Simulation summary

Compound & Symmetry & Method & Result \\
\hline
SrNiAs & P6$_{3}$/mmc & r²SCAN & volume 21.5 Å³/atom \\
GdNbReB6 & Pmma & r²SCAN & net magnetic moment 0.00 μB/atom \\
KCuZrSe$_{3}$ & Cmcm & r²SCAN & density 4.90 g/cm³; cohesive energy 4.33 eV/atom \\
Na$_{2}$LiAlF$_{6}$ & P2$_{1}$/c & GGA-PBE & net magnetic moment 0.00 μB/atom \\
NaMn$_{3}$Te$_{4}$ & R-3m & r²SCAN & volume 25.9 Å³/atom \\
RbAgTe & P4/nmm & HSEsol & formation energy -0.72 eV/atom \\
CsNaBe$_{2}$F$_{6}$ & P2$_{1}$ & r²SCAN & formation energy -3.32 eV/atom \\
YOs2O6 & P21/m & r²SCAN & formation energy -1.88 eV/atom \\
Sr3Al2As4 & C2/c & r2SCAN+rVV10 & energy given off on taking up O2 9.63 eV per molecule; mass that the first step takes up as O2 7.8 % \\
CsAuO & Cmcm & G0W0 from HSE06 & least direct gap by G0W0 from HSE06 3.55 eV; excess of the least direct gap over the band gap by G0W0 from HSE06 0.00 eV \\
Ba2NiTaO6 & Fm-3m & a test of r2SCAN+U's magnetic order (no splitting calculated) & mean altermagnetic splitting in HSE06 0.000 eV \\
GaAsO3 & P21 & r2SCAN+rVV10 & density 4.80 g/cm³; energy above competing phases 60 meV/atom; cohesive energy 4.59 eV/atom \\
BaTiTe$_{3}$ & Cmc2$_{1}$ & r²SCAN & volume 32.6 Å³/atom \\
Mg9Bi8 & R-3m & r2SCAN+rVV10 & net magnetic moment 0.00 μB/atom \\
K$_{2}$BaTa$_{2}$O$_{7}$ & I4/mmm & r²SCAN & volume 14.7 Å³/atom \\
Li$_{2}$MgCl$_{4}$ & Fd-3m & GGA-PBE & calculated band gap 5.30 eV \\